Q: What does r2SCAN give for a sodium-on-hafnium substitution (Na_{Hf}) in HfNi₂Si₂ in I4/mmm (1/5 substitution)?
A: The DOS near E_F (about ±0.4 eV) is 0.543 states/eV per atom.

Task: estimate the r²SCAN+rVV10 result for Au₂AgSn in P4/mmm.
Answer: DOS near E_F (about ±0.4 eV) 0.288 states/eV per atom

Task: estimate the BEEF-vdW result for La₂Ni₃IrSn₄ in P4̄m2.
Answer: DOS near E_F (about ±0.4 eV) 0.678 states/eV per atom

Task: estimate the HSE06 result for a titanium-on-niobium substitution (Ti_{Nb}) in Nb₂PdAl₃ in P6₃/mmc (1/12 substitution).
Answer: DOS near E_F (about ±0.4 eV) 0.322 states/eV per atom

Q: What does r2SCAN give for a neutral C vacancy in YMn2Ga2C in P4/mmm (24-atom cell)?
A: The DOS near E_F (about ±0.4 eV) is 0.460 states/eV per atom, the spin polarization near E_F is 16.65 %, the net μ_spin per cell is 22.55 μB and the largest single-site spin moment (m_max) is 2.999 μB.

Q: What does r2SCAN give for the neutral ruthenium vacancy (V_{Ru}) (8-fold site) in Sc₄Ru₃Ga in R3̄m (periodic cell with 32 atoms)?
A: The DOS near E_F (about ±0.4 eV) is 0.508 states/eV per atom.

Task: estimate the SG4 result for a neutral Yb-on-Cu antisite in Yb3Cu4Si4 in C2/m (33-atom cell).
Answer: DOS near E_F (about ±0.4 eV) 0.447 states/eV per atom

Q: What does r2SCAN give for MoP₂ in P2₁?
A: The DOS near E_F (about ±0.4 eV) is 0.164 states/eV per atom.